First-principles data

At the HISS level, a Si dangling bond (backed by two Si and one O) near the interface of HfO2/nitrided SiO2 on Si(001) (0.4 Å into the Si from interface 1, the upper (001) face of Si against SiO2) (remark: one site in one model; the same calculation in HSE06 failed its lab check) shows a defect level (+1/0) above EV of silicon of 0.41 eV.

According to r2SCAN, interstitial H near the interface of Si4O5N2 on Si(001) (0.9 Å into the Si from interface 2, bonded to 1 N at charge +1, bonded to 1 Si at charge -1) (remark: one site in one model; its depth differs with its charge; the same calculation in HSE06 missed its lab check) has a defect level (+1/-1) above EV of silicon of 0.74 eV.

According to HISS, an O vacancy near the interface of SiO2 on Si(001) (model 2) (2.5 Å into the amorphous SiO2 from interface 1, at a site bonded to 2 Si) (remark: one site in one model; one charge is only metastable; the same calculation in HSE06 missed its lab check) has a defect level (+2/+1) above EV of silicon of -0.29 eV, a defect level (+2/0) above EV of silicon of -1.08 eV and a defect level (+1/0) above EV of silicon of -1.87 eV.

At the HSE06 level, interstitial H near the interface of Si2N2O on Si(001) (4.5 Å into the amorphous Si2N2O from interface 2, bonded to 1 N at charge +1, bonded to 2 Si at charge -1) (remark: one site in one model; one charge is only metastable; this method missed its lab check) shows a defect level (0/-1) above EV of silicon of -0.12 eV, a separation of the Si conduction-band bottom from the 0/-1 charge-state transition level, E_CBM − ε of 1.25 eV, a defect level (0/-1) above EV of a-Si2N2O of 1.50 eV and a thermodynamic transition level (0/-1), energy below the conduction band minimum of amorphous Si2N2O of 3.51 eV.

At the HSE06 level, an O vacancy with added 2 H near the interface of HfO2 on Si(001) (0.3 Å into the amorphous HfO2 from interface 1, the upper (001) face of Si against HfO2) (remark: one site in one model; one charge is only metastable; this method missed its lab check) shows a defect level (+1/0) above EV of silicon of -0.73 eV.

At the HSE06 level, O-vacancy defect near the interface between Al2O3 and Si(001) (in amorphous Al2O3, 2.8 Å from interface 1 (Al2O3 on the top Si(001) surface), site bonded to 3 Al) (remark: one site in one model; a nearby site is lower; a lower state of another sort isn't counted; a lower structure may be missing; this method missed its lab check) shows a defect level (+2/0) above EV of silicon of 0.83 eV, a separation of the Si conduction-band bottom from the +2/0 charge-state transition level, E_CBM − ε of 0.29 eV, a defect level (+2/0) above EV of a-Al2O3 of 3.24 eV and a thermodynamic transition level (+2/0), energy below the conduction band minimum of amorphous Al2O3 of 2.20 eV.

According to TASK, interstitial H near the Si3N4/Si(111) interface (within amorphous Si3N4, 3.3 Å off interface 1, attached to 1 N in charge state q = +1, to 1 Si in charge state q = -1) (remark: one site in one model; the same calculation in HSE06 missed its lab check) has a defect level (+1/-1) above EV of silicon of 0.81 eV.

According to TASK, an O vacancy near the interfaces of Hf0.5Zr0.5O2 over SiO2 on Si(001) (0.8 Å into the amorphous SiO2 from interface 3, the second interface of SiO2 with Hf0.5Zr0.5O2, at a site bonded to 1 Hf + 1 Si + 1 Zr) (remark: one site in one model; one charge is only metastable; the defect moves or rebonds away from this site; not converged with the cell's size; the same calculation in HSE06 missed its lab check) has a defect level (+2/0) above EV of silicon of -0.35 eV and a defect level (+1/0) above EV of silicon of -0.94 eV.